Calculated properties

monoclinic O2Zr, aluminum atom occupying a zirconium lattice site adjacent to the oxygen vacancy, charge 0, spin 1/2, on the O site with 3 Zr at a mean 2.09 Å, about C1 symmetry, nucleus: Zr with 6 O at 2.04 to 2.29 Å, 3.45 Å from the atom with the most spin / DD-PBE0 on HSE06 geometries (remark: hardly checked against measurements for such a metal; much of the isotropic part may be the PAW potential's error; the isotropic part is numerically unsure by about 3 MHz; the orbital term is left out, and may be large; the isotropic part lacks core polarization) / a_iso(⁹¹Zr): -48.8 MHz
HfO4Zr [#7], aluminum atom occupying a hafnium lattice site adjacent to a tungsten atom occupying a hafnium lattice site, polar orthorhombic phase, Hf and Zr in alternate (001) planes, charge -2, spin 3/2, about C1 symmetry, nucleus: Zr with 7 O at 2.05 to 2.29 Å, 3.42 Å from the atom with the most spin / HSE06 hybrid DFT (remark: hardly checked against measurements for such a metal; the isotropic part is numerically unsure by about 3 MHz; the isotropic part lacks core polarization) / a_iso(⁹¹Zr): -3.93 MHz